DFT results

[LAK] HfLu (P6̄m2, no. 187): electronic density of states near the Fermi level (within about 0.2 eV) = 1.098 states/eV per atom, ⟨vF⟩ = 3.057 10⁵ m/s
[AM05] Sn₂SiGeO₈ (Pmmm, no. 47), +1% biaxial (001) strain at constant perpendicular cell length: E(ε) − E(0) = 3.852 meV atom⁻¹, average in-plane stress (tensile positive) = 5.542 GPa
[LDA] HfMoSeTe₃ (P3m1, no. 156), +2% biaxial (0001) strain at constant perpendicular cell length: electronic density of states near the Fermi level (within about 0.2 eV) = 0.252 states/eV per atom
[TPSS] NbSiC₂ (P3m1, no. 156): calculated VBM–CBM gap = 0.00 eV
[PET-MAD-S 1.6 (machine-learned potential)] cubic SrTiO₃ (Pm3̄m, no. 221), at a pressure of 8 GPa: lowest optical phonon frequency at Γ (imaginary shown as negative) = 115.9 cm⁻¹
[GFN1-xTB (tight binding)] FeTi₂S₂Se₂ (C2/m, no. 12), at a pressure of 5 GPa (remark: doubtful: it relaxed to a cell whose proportions differ from the given one's by over 8%): volume per atom = 15.2 Å³/atom
[SCAN] GaAlP₂ (R3m, no. 160) (remark: doubtful: it includes the strain energy of another functional's geometry): ΔHf = -0.61 eV per atom
[PBE] Cs₂BrI (P4/mmm, no. 123) (remark: without LO-TO splitting): maximum zone-center phonon frequency (no LO-TO splitting) = 70 cm⁻¹